Simulation summary

rev-vdW-DF2 predicts that Co(CH3C(CH2)CH3)(tmeda)Cl adsorbed on Al/Co-terminated CoAl(110) (tmeda: tetramethylethylenediamine) (remark: a bond is so stretched that an adsorbate may be little more than its pieces) has a nearest-neighbour Co_ads–Al_surf distance of 2.38 Å, a shortest bond between an Co atom of the adsorbate and an Co atom of the surface of 2.72 Å, a nearest-neighbour C_ads–Co_surf distance of 2.07 Å, a nearest-neighbour C_ads–Al_surf distance of 2.36 Å, a nearest-neighbour H_ads–Co_surf distance of 1.67 Å and a nearest-neighbour N_ads–Al_surf distance of 2.46 Å.